First-principles data

Crystal  Space group  Theory  Workfunction [eV]
Nb$_{2}$B (103)  I4/mcm  r²SCAN  3.98